DFT results

BEEF-vdW run on ZnPt₂Sc₄ [R3̄m, no. 166] finished: electronic DOS in a window of about ±0.4 eV centered on the Fermi energy = 0.801 states/eV per atom
SCAN+rVV10 run on Pt2Si [P31m], Ir substituting for Pt (11-fold site), 1 in 18 finished: electronic DOS in a window of about ±0.4 eV centered on the Fermi energy = 0.238 states/eV per atom
r²SCAN-L run on Sr₂N₂I [C2/c, no. 15] finished: electronic DOS in a window of about ±0.4 eV centered on the Fermi energy = 0.425 states/eV per atom
BEEF-vdW run on MoCrY₂CSi₂ [Cm, no. 8] finished: electronic DOS in a window of about ±0.4 eV centered on the Fermi energy = 0.430 states/eV per atom